Computed values

Within rev-vdW-DF2//r2SCAN+rVV10, the removal of one surface atom as Au(g) on Au(111) surface carrying 27.5 adsorbed oxygen atoms per nm², with no termination before adsorption (cell area 0.87 nm²) (remark: not checked against measurements; a rebuilt layer, which a real surface needn't reach; an upper bound) is found to have a removal energy (at the easiest site found, with any ligands taken from the surface) of 4.03 eV.
The band of the O-H stretch of OH bonded to Si (one mode per cell) at the reacting site after the step O-HfI3* + H2O → O-HfI2(OH)* + HI (earlier: HfI4 binds at O-H and loses I as HI) on low-cristobalite SiO2(101) (single-silanol coverage: 4.9 nm⁻²) (simulation cell of 1.6 nm²) was studied in r2SCAN+rVV10 (remark: such values missed their lab check in r2SCAN+rVV10; the product may have lower forms), where its harmonic wavenumber equals 3814 cm-1, its anharmonic wavenumber (Morse estimate) equals 3627 cm-1 and its harmonic wavenumber with D in place of H equals 2778 cm-1.
Si substituting for Ti at the Σ3 (112)[1-10] symmetric tilt grain boundary in rock-salt TiN (solute swapped for a Ti atom 1.2 Å from the plane of the boundary, one per 0.88 nm² of boundary area) was studied in DFT-r2SCAN (remark: not checked against measurements), where its segregation energy from a substitutional site in bulk TiN (negative if bound) equals -1.03 eV.
An O atom (bonded to 3 In; 3.64 Å from the defect) at an O vacancy (charge +2; the missing O was bonded to 2 In and 2 Zn; nearest metals Zn at 2.2 Å, In at 2.5 Å, Zn at 2.6 Å, In at 2.7 Å and Zn at 3.6 Å) in a-InGaZnO (In:Ga:Zn = 3:1:1) was studied in LAK on r2SCAN geometries (remark: such values missed their lab check; a learned potential made the glass), where its quadrupole coupling C_Q of ¹⁷O equals 5.54 MHz.
Within RPBE-D3//r2SCAN+rVV10, SiHMe3 adsorbed on bare rutile SnO2(110) (coverage 0.78 per nm², reacted: split into SiC2H6 (on O) and CH4 (unbound), 1 Si-H and 1 Si-C bonds opened and 1 C-H bond formed) (remark: not checked against measurements; electrons probably enter the slab's conduction band, so it's sensitive to the cell and method; depends on the slab's thickness; other products may be lower) is found to have a reactive adsorption energy from the gas (negative if exothermic) of -3.48 eV.
Within DFT-r2SCAN, a Ga atom (bonded to 5 O; 2.87 Å from the defect) at interstitial H (charge +1; as a hydroxyl; nearest metals Ga at 2.4 Å, In at 2.6 Å, Ga at 2.7 Å, Ga at 2.9 Å and Ga at 3.0 Å) in amorphous InGaO_x (In/Ga = 1/5) (remark: such values missed their lab check; a learned potential made the glass) is found to have a quadrupole coupling C_Q of ⁷¹Ga of 16.8 MHz and a field-gradient asymmetry η of 0.32.
A Mg atom (in C5H5Mg; bonded to 3 C, and to 2 N of the surface) of the adsorbed product of the step N-H* + MgCp2 → N-Mg(C5H5)* + CpH on AlN(10-10), with one NH2 on each top Al and one H on each top N (coverage 1.08 per nm²) was studied in r2SCAN on r2SCAN+rVV10 geometries (remark: the product may have lower forms), where its Bader charge of Mg (ground state) equals 1.64 e, its Bader charge of Mg (with the core hole, counting its charge) equals 2.04 e and its adsorbate's gain of Bader electrons with the core hole (which overstates the charge transfer) equals 0.32.
Within r2SCAN+rVV10, the reaction AlCl3(py)* + 3 H* (on O) → Al vacancy holding 3 H + AlCl3(py)(g) (py = pyridine) at a top Al atom (originally bonded to 3 O) on bare α-Al2O3(0001) (1.37 nm² cell) (remark: not checked against measurements; a state may be metastable) is found to have a desorption energy of the etch product of 2.69 eV.
An O atom (bonded to 2 In and 2 Zn; 2.65 Å from the defect) at interstitial H (charge -1; as H on metal; nearest metals Zn at 1.7 Å, Zn at 1.8 Å, Zn at 2.4 Å, Zn at 3.0 Å and Zn at 3.3 Å) in amorphous InZnO_x (In/Zn = 1/3) was studied in HSE06 on r2SCAN geometries (remark: such values missed their lab check; a learned potential made the glass; it may ionize in a larger cell; usually not the lowest form at this charge), where its quadrupole coupling C_Q of ¹⁷O equals -2.70 MHz.
Cl at the coincidence interface of Cu(111) with O-terminated α-Al2O3(0001) (one solute atom per 0.72 nm², matched at 13:4 surface cells, rotated by 13.9°, Al2O3 strained by -4.2% and -4.2%) was studied in DFT-r2SCAN (remark: not checked against measurements; an idealized interface, with no sites tried inside the Al2O3; the host has moments that may be an artifact; the conductor would break within itself first; the fracture surfaces are metastable; the bare oxygen-rich face may have a lower form), where its free-surface segregation energy from a substitutional site in bulk Cu (negative if bound) (solute on the Cu fracture surface) equals -4.12 eV.
the reaction NiCp(NO)* → Ni(cyclo[CCHCHCHCH])(NO)* + H* on Al-terminated NiAl(100) was studied in harmonic transition-state theory on RPBE//rev-vdW-DF2 (remark: an adsorbate's ring lies on the surface, and has nearly left its metal; it probably has a faster way to split), where its log10 of the forward rate constant in s⁻¹ (200 °C) equals 2.5, its log10 of the forward rate constant in s⁻¹ (300 °C) equals 4.4, its log10 of the forward rate constant in s⁻¹ (400 °C) equals 5.8 and its log10 of the backward rate constant in s⁻¹ (300 °C, per site at unit coverages) equals 0.3.
An O atom (neighbours Ga at 1.78 Å (which has 4 O), Ga at 1.79 Å (4 O)) in amorphous GaZnO_x (Ga/Zn = 2/1) (quenched sample no. 4, free of defects, convolved with a 1 eV broadening function, energies calibrated on the observed peak of ZnO) was studied in r2SCAN with half a core hole (remark: such values missed their lab check; a learned potential made the glass), where its onset of the O K-edge absorption (where the cross-section reaches 0.25 Mb) equals 531.88 eV, its centroid of the O K-edge absorption (over 528 to 548 eV) equals 538.94 eV, its peak energy of the O K-edge absorption (1st of 4 peaks) equals 534.4 eV, its peak energy of the O K-edge absorption (2nd of 4 peaks) equals 537.5 eV, its peak energy of the O K-edge absorption (3rd of 4 peaks) equals 540.8 eV and its peak energy of the O K-edge absorption (4th of 4 peaks) equals 545.2 eV.